DFT results

Q: What does scalar-relativistic ωB97M-V give for a single gas-phase pair of neutral Al and Ba atoms (lowest-energy state found, with respect to the isolated atoms) (remark: not checked against measurements)?
A: The interaction energy at a separation of 2 Å is 4.421 eV, the interaction energy at a separation of 2.2 Å is 2.163 eV, the interaction energy at a separation of 2.4 Å is 0.980 eV and the interaction energy at a separation of 2.6 Å is 0.148 eV.

Q: What does ωB97M-V/SMD//B3LYP-D4 give for aqueous In-Sb scission with H3PO4 as the etching species (InCl2(H2O)-SbH2 cluster for InSb) (explicit solvation by 3 further H2O, 1 mol dm⁻³ etchant, mechanism in which the metal first coordinates the new ligand) (remark: this method missed its lab check; includes the metal's uptake of water; the metal may hold too few waters)?
A: The relative Gibbs energy of the post-reaction complex (25 °C, separated reactants as zero) is 36.4 kJ mol⁻¹.

Task: estimate the scalar-relativistic Hartree-Fock result for an isolated pair of neutral Na and Pt atoms (lowest electronic state found, head-on collision, by centre-of-mass energy) (remark: not checked against measurements; lacks spin-orbit coupling, which matters here).
Answer: internuclear separation at closest approach for E = 1 eV 2.015 Å, internuclear separation at closest approach for E = 3 eV 1.827 Å, internuclear separation at closest approach for E = 10 eV 1.534 Å, internuclear separation at closest approach for E = 30 eV 1.276 Å and internuclear separation at closest approach for E = 100 eV 1.004 Å

Q: What does RPBE//rev-vdW-DF2 give for MoOBr3 adsorbed on Mo(110) precovered with 8.9 C per nm² (1.12 nm² cell) (remark: the same calculation in rev-vdW-DF2 missed its lab check on clean surfaces; the surface itself rearranges; an adsorbed state may be short-lived; the layer has a lower arrangement that the search missed; may include a further rebuilding of the surface)?
A: The adsorbate binding energy (negative = attractive) is -3.37 eV and the ΔΔE_ads vs. clean surface (positive = weaker binding) is 0.32 eV.

Task: estimate the HSE06 on r2SCAN geometries result for diffusion of interstitial tungsten in IrO2 (iridium(IV) oxide) in P4_2/mnm, no. 136 (remark: not checked against measurements; a hybrid on so coarse a k-mesh is unreliable in a metal).
Answer: energy barrier for migration parallel to [001] -4.24 eV

Task: estimate the PBEsol result for the band of the Mo-F stretch of F bonded to Mo (one mode per cell) at the reacting site after the step O-MoF5* + H2O → O-MoF4(OH)* + HF (earlier: MoF6 binds at O-H and loses F as HF) on hydroxylated (0001) surface of α-Al2O3 at a bridging OH coverage of 15.3 nm⁻² (1.4 nm² supercell) (remark: not checked against measurements; the product may have lower forms; rough, from few k-points).
Answer: IR intensity per cell summed over both in-plane directions 160 km/mol

Q: What does PBEsol give for B2 nickel monoaluminide in Pm-3m, no. 221?
A: The unit-cell edge length a is 2.8621 Å.
Experimentally, it has a = 2.881 Å (B2).

Q: What does ωB97M-V/SMD//B3LYP-D4 give for the first transition state in the aqueous cleavage of the Si-Si bond of Si(OSiH3)(SiH3)2-SiH3 (a cluster model of silicon under its native oxide) by HF (3 further explicit waters, etchant at 1 mol/L, associative path; at this point: Si-F forms and 2 H transfers)?
A: The Si–Si(leaving group) Wiberg bond index is 0.95, the IAO atomic charge at the Si centre is 0.51 e, the IAO charge on the leaving Si is 0.38 e and the Wiberg bond index (WBI) for the incipient Si–F bond is 0.23.